Computed values

DFT-r2SCAN predicts that Ga on P's site at the P core of the 30° Shockley partial in BP (F-43m) (Burgers vector 1/6⟨112⟩, line along ⟨110⟩, glide plane (111), core structure: glide set, with its core atoms paired along the line, one defect per 12.8 Å of line) has a distance from Ga to its nearest atom (in the bulk, charge -1) of 2.05 Å, a Löwdin charge of Ga (in the bulk, charge -1) of 0.27 e and a Hirshfeld moment of Ga (in the bulk, charge -1) of 0.16 μB.